First-principles data

According to rVV10+SOC, Pt2ReSSe5 (P3m1) has a theoretical E_g of 0.0 eV.

According to optB86b-vdW, LiCo2Zr2 (Immm) has a mean atomic volume of 15 Å^3/atom.

At the GLLB-SC level, SnCdK2I6 (R3) (+2% biaxial strain in the (0001) plane) shows a direction-averaged hole mass m_h (harmonic mean) of 0.830 m0.

At the EAM (force field) level, delta-Al3Pd2 (P-3m1) (+3.38% shear strain between [0001] and [11-20]) shows an elastic strain energy of -0.858 meV/atom and a τ of -0.421 GPa.

According to PBEsol, MnCo2Ni9 (I4/mmm) (I4/mmm order with 67% unlike pairs) has an enthalpy of formation of 0.0 eV per atom.

At the HSE06 level, Cd4SSe2Te (P-4m2) (+1% uniaxial strain along [001]) shows a cell parameter a of 4.368 Å, a c lattice constant of 12.42 Å, a mass density of 5.377 g/cm³, an average nearest-neighbor distance ⟨d_NN⟩ of 2.654 Å, a shortest Cd–X distance (X in the first shell) of 2.584 Å and a maximum first-shell Cd–neighbour separation r_max of 2.806 Å.

At the mBEEF level, Al2Ir3Mn (P-3m1) (at 20 GPa) shows a N(E) within ~0.2 eV of E_F of 0.307 states/eV per atom, a spin polarization ratio near the Fermi energy of 74.15 % and a highest spin magnetic moment among all atomic sites of 3.607 μB.

According to PET-OMat-S+D3(BJ) (machine-learned potential), SiF4 (I-43m) has a bulk elastic modulus of 11 GPa.

According to r2SCAN, CuCoRhTi (F-43m) has a mass density of 8.800 g/cm³, an average nearest-neighbor distance ⟨d_NN⟩ of 2.558 Å, a cell parameter a of 5.908 Å and a ⟨d_NN⟩ (Ti site, 8-fold coordination) of 2.558 Å.

According to PBEsol, CdBAsO5 (P3121) (on the lattice of CaBAsO5) has a theoretical direct gap E_g,dir of 1.178 eV.

At the rVV10 level, C2H4N2Se2 (P2_1/c) shows an electron effective mass of 1.11 m0.

At the HSE12s level, Sn2Ir2Mg (P4/nmm) shows a theoretical E_g of 0.0 eV.